3C-SiC (space group F-43m) doped with 3.0×10²¹ cm⁻³ Mg occupying 6.25% of the C sites, regular array of uncharged dopant atoms, r2SCAN-optimized cell of the undoped host, site point group 3m, spin-orbit effects omitted; DFT-r2SCAN (remark: not checked against measurements; another form is close in energy, and other methods may prefer it); doped-to-pristine valence band velocity ratio with band folding removed, at the level reached by one hole per dopant 0.99; retained unfolding weight (valence band, at the level for 1 hole per dopant) 56 %; valence-band weight on Mg at the depth one hole per dopant would empty the band to 0.4 %; percentage of valence-band character on the replaced atom in the pristine host at the Fermi energy set by one hole per dopant 4.5 %
wurtzite-structure CdSe (P6₃mc) with an Al concentration of 1.1×10²¹ cm⁻³, i.e. 6.25% of the Cd replaced, periodic dopant array, charge state q = 0, cell fixed to the undoped r2SCAN+rVV10 lattice, no SOC; HSE06 on r2SCAN geometries (remark: not checked against measurements); v_doped/v_undoped (band velocity at the Fermi surface, supercell folding corrected) 1.02; Bloch spectral weight of the unfolded band at the Fermi level E_F 94 %; Al contribution to the band at the Fermi level 4.0 %; replaced-atom character of the undoped band at the Fermi surface 2.8 %
P6₃mc phase of ZnO with 2.08% of its zinc atoms replaced by cerium (8.8×10²⁰ cm⁻³), neutral dopants in periodic images, cell of undoped host at r2SCAN, C_s, no SOC; LAK on r2SCAN geometries (remark: not checked against measurements; another form is close in energy, and other methods may prefer it; the relaxation didn't fully converge); v_doped/v_undoped (band velocity at the Fermi surface, supercell folding corrected) 0.96; Bloch spectral weight of the unfolded band at the Fermi level E_F 87 %; Ce contribution to the band at the Fermi level 7.6 %; replaced-atom character of the undoped band at the Fermi surface 0.9 %
Te-substituted InGaZnO4 (R3m, 11.1% of the In sublattice, 1.4×10²¹ cm⁻³), crystalline, Ga and Zn in distinct layers, ordered neutral dopants, lattice constants fixed at pristine r2SCAN values, dopant site symmetry m, SOC neglected; DFT-r2SCAN (remark: not checked against measurements; another form is close in energy, and other methods may prefer it); v_doped/v_undoped (band velocity at the Fermi surface, supercell folding corrected) 0.91; Bloch spectral weight of the unfolded band at the Fermi level E_F 85 %; Te contribution to the band at the Fermi level 4.3 %; replaced-atom character of the undoped band at the Fermi surface 3.0 %
InGaZnO4 (R3m) with Sc on 11.1% of the Ga sites (1.4×10²¹ cm⁻³), crystal with Ga and Zn in separate layers, periodic array of neutral dopants, at the undoped r2SCAN lattice, no spin-orbit coupling; LAK on r2SCAN geometries (remark: not checked against measurements); doped-to-undoped conduction band velocity ratio at the filling level for one electron per dopant, corrected for supercell band folding 0.99; fraction of spectral weight remaining in the unfolded conduction band at the one-electron-per-dopant filling level 97 %; relative Sc weight in conduction-band states at the one-electron-per-dopant filling level 0.8 %; projection of the pristine host conduction band onto the atom the dopant replaces, at the Fermi energy assuming one electron per dopant 1.9 %
Zn-substituted GaAlAs2 (P-4m2, 6.25% of Al atoms replaced, dopant density 6.8×10²⁰ cm⁻³), ordered alloy, periodically repeated neutral dopants, lattice constants fixed at the undoped r2SCAN values, no SOC; DFT-r2SCAN (remark: not checked against measurements); v_doped/v_undoped (band velocity at the Fermi surface, supercell folding corrected) 0.99; Bloch spectral weight of the unfolded band at the Fermi level E_F 92 %; Zn contribution to the band at the Fermi level 2.8 %; replaced-atom character of the undoped band at the Fermi surface 0.5 %
hexagonal ZnO (P63mc) with P substituting for 2.78% of the Zn atoms (1.2×10²¹ cm⁻³), neutral dopants in periodic images, cell of undoped host at r2SCAN, C_s, no SOC; LAK on r2SCAN geometries (remark: not checked against measurements; another form is close in energy, and other methods may prefer it); v_doped/v_undoped (band velocity at the Fermi surface, supercell folding corrected) 0.92; Bloch spectral weight of the unfolded band at the Fermi level E_F 88 %; P contribution to the band at the Fermi level 2.3 %; replaced-atom character of the undoped band at the Fermi surface 1.2 %
C-doped BP (F-43m, 3.12% of P sites substituted, 1.3×10²¹ cm⁻³), periodic dopants in the neutral charge state, lattice vectors of the r2SCAN-relaxed undoped host, spin-orbit effects omitted; TASK on r2SCAN geometries (remark: not checked against measurements); v_doped/v_undoped (band velocity at the Fermi surface, supercell folding corrected) 0.99; Bloch spectral weight of the unfolded band at the Fermi level E_F 98 %; C contribution to the band at the Fermi level 2.3 %; replaced-atom character of the undoped band at the Fermi surface 1.8 %
AlAs (F-43m) with Mg on 3.12% of the Al sites (6.8×10²⁰ cm⁻³), periodic array of neutral dopants, at the undoped r2SCAN lattice, no spin-orbit coupling; HSE06 on r2SCAN geometries (remark: not checked against measurements); v_doped/v_undoped (band velocity at the Fermi surface, supercell folding corrected) 0.96; Bloch spectral weight of the unfolded band at the Fermi level E_F 85 %; Mg contribution to the band at the Fermi level 1.1 %; replaced-atom character of the undoped band at the Fermi surface 0.5 %
Te-doped 2H-MoSe2 (P63/mmc) with 2.08% of Se sites substituted (6.7×10²⁰ cm⁻³), bulk layered host at its undoped r2SCAN+rVV10 lattice constants, regularly spaced neutral dopants, without spin-orbit effects; r2SCAN on r2SCAN+rVV10 geometries (remark: not checked against measurements); doped-to-undoped conduction band velocity ratio at the filling level for one electron per dopant, corrected for supercell band folding 1.02; fraction of spectral weight remaining in the unfolded conduction band at the one-electron-per-dopant filling level 99 %; relative Te weight in conduction-band states at the one-electron-per-dopant filling level 1.0 %; projection of the pristine host conduction band onto the atom the dopant replaces, at the Fermi energy assuming one electron per dopant 0.5 %
InSb (F-43m) with Si on 1.56% of the Sb sites (2.3×10²⁰ cm⁻³), periodic array of neutral dopants, at the undoped r2SCAN+rVV10 lattice, no spin-orbit coupling; LAK on r2SCAN geometries (remark: not checked against measurements); v_doped/v_undoped (band velocity at the Fermi surface, supercell folding corrected) 0.99; Bloch spectral weight of the unfolded band at the Fermi level E_F 99 %; Si contribution to the band at the Fermi level 0.9 %; replaced-atom character of the undoped band at the Fermi surface 1.2 %
Sb-doped 2H-MoSe2 (P63/mmc) with 2.08% of Se sites substituted (6.7×10²⁰ cm⁻³), bulk layered host at its undoped r2SCAN+rVV10 lattice constants, regularly spaced neutral dopants, without spin-orbit effects; TASK on r2SCAN+rVV10 geometries (remark: not checked against measurements); v_doped/v_undoped (band velocity at the Fermi surface, supercell folding corrected) 0.89; Bloch spectral weight of the unfolded band at the Fermi level E_F 70 %; Sb contribution to the band at the Fermi level 6.7 %; replaced-atom character of the undoped band at the Fermi surface 0.5 %
Sn-substituted Si3Ge (P-4m2, 1.04% of Si atoms replaced, dopant density 3.8×10²⁰ cm⁻³), ordered alloy, neutral dopant supercell, mm2 site bonded to 2 Si and 2 Ge, cell not relaxed after doping (undoped r2SCAN lattice), no spin-orbit; TASK on r2SCAN geometries (remark: not checked against measurements; another form is close in energy, and other methods may prefer it); doped-to-undoped conduction band velocity ratio at the filling level for one electron per dopant, corrected for supercell band folding 1; fraction of spectral weight remaining in the unfolded conduction band at the one-electron-per-dopant filling level 99 %; relative Sn weight in conduction-band states at the one-electron-per-dopant filling level 0.8 %; projection of the pristine host conduction band onto the atom the dopant replaces, at the Fermi energy assuming one electron per dopant 0.7 %
hexagonal AlN (P63mc) with Se substituting for 2.78% of the N atoms (1.3×10²¹ cm⁻³), neutral dopants in periodic images, cell of undoped host at r2SCAN, C_s, no SOC; LAK on r2SCAN geometries (remark: not checked against measurements); doped-to-undoped conduction band velocity ratio at the filling level for one electron per dopant, corrected for supercell band folding 0.91; fraction of spectral weight remaining in the unfolded conduction band at the one-electron-per-dopant filling level 72 %; relative Se weight in conduction-band states at the one-electron-per-dopant filling level 1.7 %; projection of the pristine host conduction band onto the atom the dopant replaces, at the Fermi energy assuming one electron per dopant 0.9 %
P6₃mc phase of AlN with 1.39% of its aluminum atoms replaced by germanium (6.7×10²⁰ cm⁻³), periodic dopants in the neutral charge state, lattice vectors of the r2SCAN-relaxed undoped host, spin-orbit effects omitted; TASK on r2SCAN geometries (remark: not checked against measurements); doped-to-undoped conduction band velocity ratio at the filling level for one electron per dopant, corrected for supercell band folding 0.89; fraction of spectral weight remaining in the unfolded conduction band at the one-electron-per-dopant filling level 79 %; relative Ge weight in conduction-band states at the one-electron-per-dopant filling level 6.1 %; projection of the pristine host conduction band onto the atom the dopant replaces, at the Fermi energy assuming one electron per dopant 0.6 %
F-43m ZnSe host with iodine incorporated at 1.56% of the selenium lattice positions (3.4×10²⁰ cm⁻³), periodic dopants in the neutral charge state, lattice vectors of the r2SCAN-relaxed undoped host, spin-orbit effects omitted; DFT-r2SCAN (remark: not checked against measurements); v_doped/v_undoped (band velocity at the Fermi surface, supercell folding corrected) 0.99; Bloch spectral weight of the unfolded band at the Fermi level E_F 99 %; I contribution to the band at the Fermi level 0.7 %; replaced-atom character of the undoped band at the Fermi surface 0.9 %
F-43m CdTe host with iodine incorporated at 3.12% of the tellurium lattice positions (4.5×10²⁰ cm⁻³), periodic dopant array, charge state q = 0, cell fixed to the undoped r2SCAN+rVV10 lattice, no SOC; LAK on r2SCAN geometries (remark: not checked against measurements); v_doped/v_undoped (band velocity at the Fermi surface, supercell folding corrected) 0.99; Bloch spectral weight of the unfolded band at the Fermi level E_F 98 %; I contribution to the band at the Fermi level 1.7 %; replaced-atom character of the undoped band at the Fermi surface 1.7 %
InGaZnO4 (R3m) with B on 6.25% of the Ga sites (7.7×10²⁰ cm⁻³), crystal with Ga and Zn in separate layers, periodic array of neutral dopants, at the undoped r2SCAN lattice, site symmetry m, no spin-orbit coupling; TASK on r2SCAN geometries (remark: not checked against measurements); doped-to-undoped conduction band velocity ratio at the filling level for one electron per dopant, corrected for supercell band folding 0.99; fraction of spectral weight remaining in the unfolded conduction band at the one-electron-per-dopant filling level 94 %; relative B weight in conduction-band states at the one-electron-per-dopant filling level 0.5 %; projection of the pristine host conduction band onto the atom the dopant replaces, at the Fermi energy assuming one electron per dopant 1.1 %
O-substituted 3C-SiC (F-43m, 1.56% of the Si sublattice, dopant concentration 7.6×10²⁰ cm⁻³), ordered neutral dopants, lattice constants fixed at pristine r2SCAN values, dopant site symmetry mm2, SOC neglected; TASK on r2SCAN geometries (remark: not checked against measurements); doped-to-undoped conduction band velocity ratio at the filling level for one electron per dopant, corrected for supercell band folding 0.93; fraction of spectral weight remaining in the unfolded conduction band at the one-electron-per-dopant filling level 92 %; relative O weight in conduction-band states at the one-electron-per-dopant filling level 1.1 %; projection of the pristine host conduction band onto the atom the dopant replaces, at the Fermi energy assuming one electron per dopant 1.1 %
V-substituted 3C-SiC (F-43m, 1.56% of the Si sublattice, dopant concentration 7.6×10²⁰ cm⁻³), regular array of uncharged dopant atoms, r2SCAN-optimized cell of the undoped host, site point group -42m, spin-orbit effects omitted; TASK on r2SCAN geometries (remark: not checked against measurements; another form is close in energy, and other methods may prefer it); doped-to-undoped conduction band velocity ratio at the filling level for one electron per dopant, corrected for supercell band folding 0.87; fraction of spectral weight remaining in the unfolded conduction band at the one-electron-per-dopant filling level 86 %; relative V weight in conduction-band states at the one-electron-per-dopant filling level 15 %; projection of the pristine host conduction band onto the atom the dopant replaces, at the Fermi energy assuming one electron per dopant 1.1 %
F-43m AlAs host with germanium incorporated at 1.56% of the arsenic lattice positions (3.4×10²⁰ cm⁻³), periodic dopants in the neutral charge state, lattice vectors of the r2SCAN-relaxed undoped host, spin-orbit effects omitted; TASK on r2SCAN geometries (remark: not checked against measurements; its carriers are neither clearly free nor bound); doped-to-pristine valence band velocity ratio with band folding removed, at the level reached by one hole per dopant 0.79; retained unfolding weight (valence band, at the level for 1 hole per dopant) 55 %; valence-band weight on Ge at the depth one hole per dopant would empty the band to 19 %; percentage of valence-band character on the replaced atom in the pristine host at the Fermi energy set by one hole per dopant 1.3 %
3C-SiC (space group F-43m) doped with 1.5×10²¹ cm⁻³ Ti occupying 3.12% of the Si sites, periodic dopants in the neutral charge state, lattice vectors of the r2SCAN-relaxed undoped host, spin-orbit effects omitted; DFT-r2SCAN (remark: not checked against measurements); doped-to-undoped conduction band velocity ratio at the filling level for one electron per dopant, corrected for supercell band folding 0.89; fraction of spectral weight remaining in the unfolded conduction band at the one-electron-per-dopant filling level 86 %; relative Ti weight in conduction-band states at the one-electron-per-dopant filling level 16 %; projection of the pristine host conduction band onto the atom the dopant replaces, at the Fermi energy assuming one electron per dopant 2.3 %
cubic SrTiO3 (Pm-3m) with La on 6.25% of the Sr sites (1.0×10²¹ cm⁻³), periodic array of neutral dopants, at the undoped r2SCAN lattice, no spin-orbit coupling; HSE06 on r2SCAN geometries (remark: not checked against measurements; forms that distort the whole host were lower); v_doped/v_undoped (band velocity at the Fermi surface, supercell folding corrected) 1; Bloch spectral weight of the unfolded band at the Fermi level E_F 99 %; La contribution to the band at the Fermi level 0.3 %; replaced-atom character of the undoped band at the Fermi surface 0.1 %
indium-doped Zn2SnO4 (P4122) (In on 3.12% of Zn sites, 7.7 × 10²⁰ In atoms per cm³), charge-neutral periodic doping, site bonded to 6 oxygen atoms, cell fixed to the undoped r2SCAN lattice, dopant site symmetry 2, no spin-orbit interaction; DFT-r2SCAN (remark: not checked against measurements; another form is close in energy, and other methods may prefer it); v_doped/v_undoped (band velocity at the Fermi surface, supercell folding corrected) 1; Bloch spectral weight of the unfolded band at the Fermi level E_F 99 %; In contribution to the band at the Fermi level 2.1 %; replaced-atom character of the undoped band at the Fermi surface 0.6 %